Calculated properties

1. elementary step Hf(NH3)I3* → Hf(NH3)I2* + I* at the Hf/N-terminated (100) surface of HfN: rev-vdW-DF2 stretched Hf-I bond length in the TS geometry (bond breaking) 3.75 Å, absolute value of the transition-state imaginary frequency, frozen slab 23 cm-1, Bader charge on the adsorbate in the transition state (net) -0.69 e, ZPE correction to the forward barrier -0.01 eV
2. the reaction HfI4* + H* → HfI3* + HI* on Si-terminated HfSi(210) (axes b < c < a): rev-vdW-DF2 stretched Hf-I bond length in the TS geometry (bond breaking) 3.04 Å, I–H distance in the transition state, forming bond 1.79 Å, absolute value of the transition-state imaginary frequency, frozen slab 459 cm-1, Bader charge on the adsorbate in the transition state (net) -0.41 e, ZPE correction to the forward barrier -0.07 eV